Calculated properties

Calculations on Dy2HfO5 [Cmcm] with r2SCAN meta-GGA (remark: 4f moments left out) yield a magnetic moment of 0.00 μ_B/atom.
Calculations on ZrCd8Zn7Si16P32 [I-4] with r2SCAN meta-GGA yield a magnetic moment of 0.03 μ_B/atom.
Calculations on YB12 [Fm-3m] with r2SCAN meta-GGA yield a magnetic moment of 0.00 μ_B/atom.
Calculations on ThAs (thorium monoarsenide) [Fm-3m] with r2SCAN meta-GGA yield a magnetic moment of 0.00 μ_B/atom.
Calculations on Nb3Mo2O12 [Pbcn] with r2SCAN meta-GGA yield a magnetic moment of 0.18 μ_B/atom.
Calculations on La8NiZn7C8 [Cm] with r2SCAN meta-GGA yield a magnetic moment of 0.00 μ_B/atom.
Calculations on ZrGeTe [P4/nmm] with r2SCAN meta-GGA yield a magnetic moment of 0.00 μ_B/atom.
Calculations on RhSn2 [I4/mcm] with r2SCAN+rVV10 yield a magnetic moment of 0.00 μ_B/atom.
With r2SCAN+rVV10, we obtain for Sc5SbAs2 [Pnma] (remark: the magnetic order is undecided) a magnetic moment of 0.00 μ_B/atom.
With r2SCAN meta-GGA, we obtain for Fe2Pt [I41/amd] a magnetic moment of 2.12 μ_B/atom.
Calculations on AgAu8 [I4/mmm] with r2SCAN meta-GGA yield a magnetic moment of 0.00 μ_B/atom.
With r2SCAN+rVV10, we obtain for CaPtBi2 [P4/nmm] a magnetic moment of 0.00 μ_B/atom.
With r2SCAN meta-GGA, we obtain for Ag8Cd15Al8RhO32 [I-4] (remark: the magnetic order is undecided) a magnetic moment of 0.05 μ_B/atom.
Calculations on LiTlLaTe4 [P4/nmm] with r2SCAN+rVV10 yield a magnetic moment of 0.00 μ_B/atom.
Calculations on Y4CuS3 [R-3m] with r2SCAN meta-GGA yield a magnetic moment of 0.00 μ_B/atom.
With r2SCAN+U+rVV10, we obtain for NiO(OH) (nickel oxyhydroxide) [Cm] a magnetic moment of 0.25 μ_B/atom.
Calculations on LiVN2 [Pna21] with r2SCAN meta-GGA yield a magnetic moment of 0.00 μ_B/atom.
Calculations on Bi4MgTe7 [P-3m1] with HSE06+D3 yield a magnetic moment of 0.00 μ_B/atom.
Calculations on Ca2Pt3O8 [C2/m] with r2SCAN meta-GGA yield a magnetic moment of 0.00 μ_B/atom.
Calculations on TlLa4Te3 [I4/mmm] with r2SCAN+rVV10 yield a magnetic moment of 0.00 μ_B/atom.
Calculations on Er3Co2Ga9 [Immm] with r2SCAN meta-GGA (remark: 4f moments left out) yield a magnetic moment of 0.00 μ_B/atom.
Calculations on RbLaW2O8 (rubidium lanthanum tungstate) [C2/m] with r2SCAN+rVV10 yield a magnetic moment of 0.00 μ_B/atom.
With r2SCAN meta-GGA, we obtain for NiAl35As36 [P-3m1] a magnetic moment of 0.00 μ_B/atom.
Calculations on Y3Sb [P42/n] with r2SCAN meta-GGA (remark: the magnetic order is undecided) yield a magnetic moment of 0.00 μ_B/atom.